Simulation summary

gaseous CClBrI, name: bromochloroiodomethyl radical / PBE0-D3(BJ)//ωB97X-D3(BJ) / adiabatic ionization energy 7.76 eV
gaseous AlH2(NHMe2), name: (dimethylamine)dihydridoaluminium / ωB97M-V//ωB97X-D3(BJ) (remark: not checked against measurements) / adiabatic ionization energy 5.15 eV